crystal	symmetry	case	method	result
Mn6ZnSnC2	P4/mmm	-	WC	density of states within about 0.2 eV of the Fermi level 0.773 states/eV per atom; spin polarisation near the Fermi level -38.41 %; largest spin moment on one atom 1.599 μB
Ti$_{5}$Al$_{2}$C$_{3}$ MAX phase	-	ε_[0001] = -0.5%, uniaxial	DFT (PBE)	volume 13.2 Å³/atom